First-principles data

## Sr2Au3Ga2 (Cmcm)
r2SCAN results
mean Bader basin volume (Sr): 18.7 Å³
mean Bader basin volume (Au): 29.6 Å³
mean Bader basin volume (Ga): 18.3 Å³

## Y4Bi2AsSe (P2/m)
r2SCAN+rVV10 results
resistivity times mean free path along worst axis: 30.5 ×10⁻¹⁶ Ω m²

## RbNaSb2O4 (C2)
r2SCAN results
electron density of states mass: 1.1 m_e
effective density of conduction states at 300 K: 3.1e+19 per cm³
distance to the next conduction band: 1.33 eV
hole mass: 3.2 m_e
hole density of states mass: 6.1 m_e
effective density of valence states at 300 K: 3.8e+20 per cm³

## RbAgPuTe3 (Cmcm)
r2SCAN+rVV10 results
net magnetic moment: 0.00 μB/atom